| Crystal | System | Theory | Remark | top-interface CBO shift from the stoichiometric-interface value [eV] |
|---|---|---|---|---|
| shorted Hf₀.₅Zr₀.₅O₂-based FeCAP (Pca21 phase, (111) orientation) with Ir(111) electrodes | 6 cation planes thick, ordered alloy, fcc Ir strained to fit the film, abrupt single-domain model, polarization counted from cubic fluorite, with 1/2 O added and 1/2 H added for each outermost cation at its top interface, polarized away from the top interface | TASK on r2SCAN+rVV10 geometries | not checked against measurements | 0.52 |